Calculated properties

Compound  Symmetry  System  Method  Remark  Result
Nb₂₉Se₆S₄  C2/m  -  r²SCAN  -  formation energy -0.52 eV per atom
Lu₃BiO₆ (lutetium bismuth oxide)  Ia-3  -  r²SCAN  -  net magnetic moment 0.00 μB per atom
MgAl15Hf7O36(PO4)  Pm  -  r2SCAN0  -  formation energy -3.38 eV per atom
W₄CoSi (tungsten cobalt silicide)  P4/nbm  -  r²SCAN  -  formation energy -0.06 eV per atom
GaAsO₄  P2₁/c  -  r2SCAN+rVV10  -  mean electron effective mass 0.30 electron masses
Heusler Ru₂VSi  -  -  r2SCAN, from the Fermi surface  -  mean plasma frequency 2.18 eV
La₁₁Cr₄ThN₂₀ (lanthanum chromium thorium nitride)  P422  -  r²SCAN  -  volume 14.7 Å³ per atom
MgGa2SiP4  Pmn21  (120) surface  r²SCAN  -  surface energy 0.78 J/m²
Cu₂ZnSiSe₄  P-42m  -  SCAN  -  formation energy -0.43 eV per atom
Rb₃Ba₅TiNb₂VO₁₅(O₂)  P1  -  an optimally tuned hybrid with spin-orbit coupling  -  theoretical band gap 5.83 eV
MnN  R-3c  -  r²SCAN  -  net magnetic moment 0.00 μB per atom
Sc2B2I  P63/mmc  -  r²SCAN  -  volume 15.4 Å³ per atom
Ge₄Te₃Se  R3m  -  r2SCAN+rVV10  -  theoretical band gap 0.32 eV
HfFeAs (hafnium iron arsenide)  Pnma  (210) slab  r²SCAN  -  work function 3.95 eV
Mn2AlB  Cmcm  (010) surface, slab: large  RPBE  relaxed again to a volume 9% smaller than its try's  adsorption energy of H by RPBE -0.62 eV; adsorption energy of N by RPBE -1.04 eV; adsorption energy of H less that of N by RPBE 0.42 eV
intermetallic Sc₂HfFe₅Co  P-3m1  -  r²SCAN  -  theoretical band gap 0.00 eV